DFT results

When WGeSi(100) (I4mm) (t_film = 4.9 Å) is calculated with optB88-vdW (remark: doubtful: it includes the strain energy of another functional's geometry), the surface energy is 2.08 J/m². We ran DFT-PBE on RuFe(110) (Pm3̄m) (t_film = 10.5 Å) and found that its surface energy is 2.33 J/m². We ran DFT-PBEsol on the (001) surface of tetragonal BaO2 (I4/mmm) (13.7 Å film) and found that its surface energy is 0.29 J/m². We ran SevenNet-l3i5 (machine-learned potential) on ThGe₂(100) (Cmmm) (t_film = 4.0 Å) and found that its surface energy is 0.92 J/m². When In₂NP(110) (Pmc2₁) (t_film = 13.3 Å) is calculated with DFT-PBEsol, the surface energy is 0.68 J/m². We ran DFT-PBE on Be₃Ni(100) (I4/mmm) (t_film = 6.3 Å) (remark: doubtful: it includes the strain energy of another functional's geometry) and found that its surface energy is 2.37 J/m². When the (110) surface of Au (Fm-3m) (13.2 Å film) is calculated with DFT-PBEsol (remark: doubtful: it includes the strain energy of another functional's geometry), the surface energy is 1.24 J/m². In the lab, Au (fcc, Fm-3m) shows a mean surface energy of 1.4 J/m². We ran PET-OMAD-S (machine-learned potential) on ZrTi₂O(100) (Cmmm) (t_film = 7.0 Å) and found that its surface energy is 1.69 J/m². We ran DFT-PBE on CoFe(010) (P2₁/m) (t_film = 12.0 Å) and found that its surface energy is 2.32 J/m². When W₃Re(0001) (R3̄m) (t_film = 4.5 Å) is calculated with EAM (force field), the surface energy is 3.11 J/m². We ran PET-OMat-S (machine-learned potential) on CoPtGeSi(100) (Pmn2₁) (t_film = 7.0 Å) and found that its surface energy is 1.54 J/m². We ran LAK on SnGeTe₂(010) (Cm) (t_film = 4.3 Å) (remark: doubtful: it includes the strain energy of another functional's geometry) and found that its surface energy is 0.06 J/m². When Heusler MnCo₂Si(110) (Fm3̄m) (t_film = 3.9 Å) is calculated with DFT-PBEsol, the surface energy is 2.48 J/m². When wurtzite AlN(112̄0) (P6₃mc) (t_film = 4.7 Å) is calculated with DFT-PBE, the surface energy is 2.31 J/m². When InBi(110) (F4̄3m) (t_film = 7.1 Å) is calculated with DFT (LDA), the surface energy is 0.43 J/m². When CsSrBr₃(100) (Pnma) (t_film = 8.4 Å) is calculated with DFT (LDA) (remark: doubtful: it includes the strain energy of another functional's geometry), the surface energy is 0.27 J/m². We ran DFT-PBEsol on LaTaN₂O(110) (Fmmm) (t_film = 11.2 Å) and found that its surface energy is 1.28 J/m². When CoNiCu(110) (I4mm) (t_film = 7.0 Å) is calculated with DFT-PBEsol, the surface energy is 2.48 J/m². When Mn₂Fe₃(001) (Immm) (t_film = 12.5 Å) is calculated with MEAM (force field), the surface energy is 2.11 J/m². We ran DFT-PBEsol on ZrMoN₂(112̄0) (P6̄m2) (t_film = 7.3 Å) and found that its surface energy is 2.34 J/m². We ran rev-vdW-DF2 on HfTiN(010) (Cmmm) (t_film = 14.9 Å) (remark: doubtful: it includes the strain energy of another functional's geometry) and found that its surface energy is 2.92 J/m². We ran DFT-PBE on the (10-10) surface of TaAl (R-3m) (5.1 Å film) and found that its surface energy is 1.82 J/m². We ran r2SCAN+D3(BJ) on δ′-NbN(112̄0) (P6₃/mmc) (t_film = 7.5 Å) and found that its surface energy is 3.36 J/m². We ran DFT (r2SCAN) on NbMo₂(100) (Fmmm) (t_film = 4.8 Å) (remark: doubtful: it includes the strain energy of another functional's geometry) and found that its surface energy is 3.23 J/m². When MoGeSi(110) (I4mm) (t_film = 9.2 Å) is calculated with PET-OMAD-S (machine-learned potential), the surface energy is 1.88 J/m². When zinc-blende ZnTe(110) (t_film = 4.3 Å) is calculated with DFT-PBEsol, the surface energy is 0.28 J/m². In experiments on the (110) surface of ZnTe (F-43m), the surface energy is 0.56 J/m² ((110) face, fracture energy, fracture experiments). We ran DFT-PBE on pyrite IrTe₂(001) (t_film = 9.8 Å) and found that its surface energy is 0.40 J/m². When Ag₃Sn(100) (Pmmn) (t_film = 9.6 Å) is calculated with DFT-PBE, the surface energy is 0.55 J/m². When NbWO₄(010) (Cmmm) (t_film = 10.7 Å) is calculated with PET-OMAD-S (machine-learned potential), the surface energy is 1.37 J/m². We ran PET-OMat-S (machine-learned potential) on the (010) surface of Fe4Ni (Fmmm) (3.9 Å film) and found that its surface energy is 2.36 J/m². When the (100) surface of RuRh5 (C2/m) (11.3 Å film) is calculated with DFT-PBE (remark: doubtful: it includes the strain energy of another functional's geometry), the surface energy is 2.29 J/m². When YIn₂N₃(001) (Immm) (t_film = 10.0 Å) is calculated with MACE-MPA-0 (machine-learned potential), the surface energy is 1.62 J/m².